Crystal, Symmetry, System, Method, Work function [eV]
monoclinic Ag4 Ba1 Bi4 Sr3 (30-1), "C2/m, monoclinic", -, r2SCAN+rVV10, 3.3
tetragonal Al4 Ir3 Mn4 (102), "P4/mmm, tetragonal", -, DFT-r2SCAN, 4.0
tetragonal Fe4 Ga1 Ni1 Pt2 (100), "I4/mmm, tetragonal", -, DFT-r2SCAN, 4.3
Ni5AlP, P4/mmm, "(001) surface, no spin", DFT-r2SCAN, 5.3
cubic Al1 Fe3 (211), "Pm-3n, cubic", -, DFT-r2SCAN, 4.3
tetragonal Mn2 Nb1 (112), "I4/mmm, tetragonal", -, r2SCAN+rVV10, 3.8